Simulation summary

According to HSE06 (relaxed in HSE06), the O-site Cl dopant in a-Ga$_{2}$O$_{3}$ (mean across sites) (remark: a learned potential made the glass; not checked against measurements) has a (+1/-1) charge transition level below the CBM of 0.04 eV. According to DD-PBE0 on HSE06 geometries, a nearest-neighbor Be$_{Si}$–Sc$_{Si}$ pair in 4H-carborundum (space group P6$_{3}$mc, #186) (4H polytype, charge 0, spin 1/2, on the quasi-cubic site of Si and the quasi-cubic site of Si, about C1 symmetry, nucleus: Sc with 5 C at 2.12 to 2.91 Å, part of the defect, 3.79 Å from the atom with the most spin) (remark: not checked against measurements; the sign means little, as η is near 1) has an eQV_zz/h at the ⁴⁵Sc nucleus of -6.90 MHz. At the harmonic transition-state theory on r²SCAN+rVV10//rev-vdW-DF2 level, N$_{2}$H$_{4}$* → NH$_{2}$NH* + H* on Ir(111) already carrying 2.9 × 10¹⁴ CH$_{2}$CHCH$_{2}$/cm² (in-plane cell area 1.03 nm²) (remark: the same calculation in rev-vdW-DF2 missed its lab check on clean surfaces' barriers; the layer rearranges into a higher form than its reference, and a lower one may exist) shows a log10 of the reverse rate coefficient in s⁻¹ per surface site at 300 °C, for unit coverages of the reacting species of 3.8. At the r²SCAN on HSE06 geometries level, a nearest-neighbor B$_{C}$–Mg$_{C}$ pair in cubic diamond (carbon) (charge +1, spin 1, about C3v symmetry, nucleus: C with 4 C at 1.53 to 1.54 Å, 3.74 Å from the atom with the most spin, mean of 6 alike) shows an atomic spin population (Voronoi partitioning) of 0.010 electrons. According to r2SCAN meta-GGA, a nearest-neighbor Ta$_{Hf}$–H$_{i}$ pair in monoclinic hafnium dioxide (space group P2$_{1}$/c, #14) (μ$_{tot}$(q = +1) = 1 μB, μ$_{tot}$(q = 0) = 0 μB, q = +1 in a metastable atomic configuration) (remark: one charge is never the lowest (negative U)) has a ΔQ in the one-dimensional configuration coordinate diagram (+1/0) of 4.90 amu^½ Å and a ΔR$_{max}$ between charge states +1 and 0 of 0.96 angstrom. At the r²SCAN with semicore states level, an O atom (bonded to 2 In and 1 Ga at 1.84 to 2.17 Å) in amorphous In-Ga-Zn-O (In:Ga:Zn = 2:1:3) (quenched sample no. 6, free of defects) (remark: such values missed their lab check; a learned potential made the glass) shows a C_Q (e²qQ/h) of ¹⁷O of 4.48 MHz. At the r²SCAN+rVV10 level, the etch step H(g) → H (on its neighbour Ge), with the surface's Ge-Ge parted (the first reaction of H• near the Ge-Ge back bond of (*Ge)2(*GeH)GeH) on Ge(100)-(2×1), with one H on each dimer atom (1.28 nm² cell) (remark: this method missed its lab check on barriers; another bond may react more easily; no saddle was found; semilocal DFT tends to lower or remove radicals' barriers) shows an activation energy referenced to the starting configuration of the path of 0.00 eV. At the r²SCAN ΔSCF on r²SCAN+rVV10 geometries level, a Si atom (bonded to 2 F, and to O of the surface) of intact adsorbed SiF2 on Si(100)-(2×1), with one OH and one H on each dimer, and every OH on the same side of the row (coverage 0.85 per nm²) (remark: not checked against measurements; the surface is metastable, as it has a lower form; at best metastable, as a reacted form is lower) shows a silicon 2p3/2 core-electron binding energy shift (ΔCEBE) from Si bonded to 2 F in gaseous SiF$_{2}$ of -3.62 eV, an initial-state part of BE(Si 2p3/2) − BE(2p3/2 of Si bonded to 2 F in SiF$_{2}$ gas) of -1.24 eV and a core-hole screening part of the Si 2p3/2 CLS relative to Si coordinated to 2 F in an isolated SiF$_{2}$ molecule of -2.38 eV.